Calculated properties

Li<sub>2</sub>KAsSe<sub>4</sub> (space group #121) | r2SCAN+rVV10 | ρ: 3.65 g/cm^3 | energy relative to the most stable decomposition products: -10 meV per atom | E<sub>coh</sub>: 3.16 eV per atom